Computed values

1. pair of neutral Zn and Sn atoms in vacuum, collision: head-on, energy: CM frame, electronic state: lowest found: scalar-relativistic LDA (remark: not checked against measurements) closest-approach distance at 1 eV 1.952 angstrom, closest-approach distance at 3 eV 1.823 angstrom, closest-approach distance at 10 eV 1.605 angstrom, closest-approach distance at 30 eV 1.368 angstrom, closest-approach distance at 100 eV 1.107 angstrom, closest-approach distance at 300 eV 0.875 angstrom